Calculated properties

r²SCAN predicts that CaCeReH6 (F-43m) (remark: the magnetic order is undecided) has a net magnetic moment of 0.11 μB per atom. r2SCAN+rVV10 gives Ca2P2Se6 (P21/c) a net magnetic moment of 0.00 μB per atom. r²SCAN predicts that Lu31GaO32(O2)16 (Cm) has a net magnetic moment of 0.00 μB per atom. r2SCAN+rVV10 predicts that hexagonal NiSb has a net magnetic moment of 0.00 μB per atom.